{"compound": "B2NP", "space_group": "P3m1", "method": "PET-OMat-S (machine-learned potential)", "remark": "without LO-TO splitting", "top optical phonon [cm⁻¹]": 959}